Computed values

According to r²SCAN+rVV10, hafnium molybdenum arsenide (Hf2MoAs6) (C222, #21) (remark: doubtful) has a density of states within about 0.2 eV of the Fermi level of 0.508 states/eV per atom.